{"compound": "gallium monoarsenide", "space_group": "F-43m", "system": "tensile loading in the [210] direction, uniaxial stress state", "method": "r²SCAN", "shortest Ga–As bond length at peak stress among bonds present in the unstrained crystal [angstrom]": 2.46, "length of the longest original Ga–As bond at the stress maximum [angstrom]": 2.73}